DFT results

ωB97M-V//ωB97X-D3(BJ) predicts that gaseous Si(vinyl)Cl2 (name: dichloro(vinyl)silicon) has an energy of the optimised cation relative to the vertically ionised molecule of -1.19 eV and an anion relaxation energy (E_relaxed − E_neutral geometry) of -0.91 eV.
ωB97M-V//ωB97X-D3(BJ) gives gaseous CoS (name: cobalt monosulfide) an energy of the optimised cation relative to the vertically ionised molecule of -0.02 eV.
ωB97M-V//ωB97X-D3(BJ) predicts that gaseous Ta(NEt)F3 (name: (ethylimido)trifluorotantalum) has an energy of the optimised cation relative to the vertically ionised molecule of -0.56 eV.
ωB97M-V//ωB97X-D3(BJ) predicts that gaseous HfCl(NMe2)2 (name: chlorobis(dimethylamido)hafnium) has an energy of the optimised cation relative to the vertically ionised molecule of -0.21 eV and an anion relaxation energy (E_relaxed − E_neutral geometry) of -0.08 eV.
ωB97M-V//ωB97X-D3(BJ) gives gaseous SnMeBr (name: bromo(methyl)tin) an energy of the optimised cation relative to the vertically ionised molecule of -0.27 eV and an anion relaxation energy (E_relaxed − E_neutral geometry) of -0.16 eV.
ωB97M-V//ωB97X-D3(BJ) gives gaseous Ni(CO)2(PMe3) (name: dicarbonyl(trimethylphosphine)nickel) an energy of the optimised cation relative to the vertically ionised molecule of -0.67 eV and an anion relaxation energy (E_relaxed − E_neutral geometry) of -0.14 eV.
ωB97M-V//ωB97X-D3(BJ) gives gaseous GaH3(OMe2) (name: (dimethyl ether)trihydridogallium) an energy of the optimised cation relative to the vertically ionised molecule of -1.08 eV.
ωB97M-V//ωB97X-D3(BJ) gives gaseous AlH2(NCO) (name: dihydrido(isocyanato)aluminium) an energy of the optimised cation relative to the vertically ionised molecule of -0.15 eV and an anion relaxation energy (E_relaxed − E_neutral geometry) of -0.38 eV.